Simulation summary

bare Ru(0001) surface, trimethylaluminium adsorbed on a full inhibitor layer of bis(dimethylamino)dimethylsilane (bound by SiMe2(NMe2)2 → SiC6H17N2* + ½ H2; 1.9 per nm²), cell footprint 1.57 nm² by transition-state theory on optB88-vdW//r²SCAN+rVV10 (remark: not checked against measurements; with estimated vibrations) -> kB T² d ln k_des/dT for molecular desorption at 250 °C 1.10 eV, lg(k_des/s⁻¹), molecular desorption, T = 150 °C 5.4, lg(k_des/s⁻¹), molecular desorption, T = 250 °C 7.9, lg(k_des/s⁻¹), molecular desorption, T = 350 °C 9.6
bare Mo(110), MoCl5 adsorbed on a full inhibitor layer of 1-octanethiol (bound by OctSH → C8H17S* + ½ H2; 5.9 per nm²), less one molecule per cell,, 1.54 nm² cell by transition-state theory on optB88-vdW//r²SCAN+rVV10 (remark: not checked against measurements; each molecule is taken to wait as the bound ion; it binds more strongly between the inhibitors; the adsorbed precursor is ionized, so this holds only at about one per cell; the reference layer relaxed to a lower form; with estimated vibrations) -> kB T² d ln k_des/dT for molecular desorption at 400 °C 1.29 eV, lg(k_des/s⁻¹), molecular desorption, T = 250 °C 4.4, lg(k_des/s⁻¹), molecular desorption, T = 400 °C 7.2, lg(k_des/s⁻¹), molecular desorption, T = 550 °C 8.9
a-Al2O3 (7.2 OH/nm²), trimethylgallium adsorbed on a full inhibitor layer of (dimethylamino)trimethylsilane (bound by SiMe3(NMe2) + H* → SiC3H9* + C2H7N; 2.7 per nm²), less one molecule per cell,, cell footprint 1.11 nm² by transition-state theory on ωB97M-V//r²SCAN+rVV10 (remark: not checked against measurements; one patch of a glass that a learned potential made; the slab has a lower form; with estimated vibrations) -> kB T² d ln k_des/dT for molecular desorption at 250 °C 1.28 eV, lg(k_des/s⁻¹), molecular desorption, T = 150 °C 4.5, lg(k_des/s⁻¹), molecular desorption, T = 250 °C 7.4, lg(k_des/s⁻¹), molecular desorption, T = 350 °C 9.4
Cu2O(100) with 5.6 bridging OH/nm² (model of native copper oxide), MoCl5 adsorbed on a full inhibitor layer of acetic acid (bound by AcOH + OH* → C2H3O2* + H2O; 5.6 per nm²), less one molecule per cell,, cell footprint 1.43 nm² by transition-state theory on HSE06-D3(BJ)//r²SCAN+rVV10 (remark: not checked against measurements; with estimated vibrations) -> kB T² d ln k_des/dT for molecular desorption at 400 °C 1.50 eV, lg(k_des/s⁻¹), molecular desorption, T = 250 °C 3.2, lg(k_des/s⁻¹), molecular desorption, T = 400 °C 6.4, lg(k_des/s⁻¹), molecular desorption, T = 550 °C 8.5
a-HfO2 (6.7 OH/nm²), (cyclopentadienyl)tris(dimethylamido)hafnium adsorbed on a full inhibitor layer of butyl(dimethylamino)dimethylsilane (bound by SiMe2(nBu)(NMe2) + H* → SiC6H15* + C2H7N; 2.5 per nm²), less one molecule per cell,, cell footprint 1.19 nm² by transition-state theory on optB88-vdW//r²SCAN+rVV10 (remark: not checked against measurements; one patch of a glass that a learned potential made; with estimated vibrations) -> kB T² d ln k_des/dT for molecular desorption at 250 °C 1.12 eV, lg(k_des/s⁻¹), molecular desorption, T = 150 °C 5.7, lg(k_des/s⁻¹), molecular desorption, T = 250 °C 8.3, lg(k_des/s⁻¹), molecular desorption, T = 350 °C 10.0
a-Ta2O5 (4.7 OH/nm²), MoO2Cl2 adsorbed on a full inhibitor layer of ethanol (bound by EtOH + OH* → C2H5O* + H2O; 4.7 per nm²), cell footprint 1.27 nm² by transition-state theory on ωB97M-V//r²SCAN+rVV10 (remark: not checked against measurements; one patch of a glass that a learned potential made; the slab has a lower form; with estimated vibrations) -> kB T² d ln k_des/dT for molecular desorption at 400 °C 0.97 eV, lg(k_des/s⁻¹), molecular desorption, T = 250 °C 9.5, lg(k_des/s⁻¹), molecular desorption, T = 400 °C 11.6, lg(k_des/s⁻¹), molecular desorption, T = 550 °C 12.9
SiOCH, modeled as methylated amorphous SiO2 with 2.8 Si-CH3 and 1.4 OH per nm², bis(cyclopentadienyl)ruthenium adsorbed, cell footprint 1.45 nm² by transition-state theory on ωB97M-V//r²SCAN+rVV10 (remark: not checked against measurements; one patch of a glass that a learned potential made; the slab may have a lower form) -> kB T² d ln k_des/dT for molecular desorption at 250 °C 0.69 eV, lg(k_des/s⁻¹), molecular desorption, T = 150 °C 8.3, lg(k_des/s⁻¹), molecular desorption, T = 250 °C 9.8, lg(k_des/s⁻¹), molecular desorption, T = 350 °C 10.9, lg(k_des/s⁻¹), molecular desorption, T = 450 °C 11.6
bare W(110) surface, TaCl5 adsorbed on a full inhibitor layer of butanethiol (bound by BuSH → C4H9* + S* + ½ H2; 2.7 per nm²), cell footprint 1.48 nm² by transition-state theory on rev-vdW-DF2//r²SCAN+rVV10 (remark: not checked against measurements; it binds more strongly between the inhibitors; rates may be too high at low temperature; with estimated vibrations) -> kB T² d ln k_des/dT for molecular desorption at 400 °C 0.61 eV, lg(k_des/s⁻¹), molecular desorption, T = 250 °C 10.7, lg(k_des/s⁻¹), molecular desorption, T = 400 °C 12.1, lg(k_des/s⁻¹), molecular desorption, T = 550 °C 12.9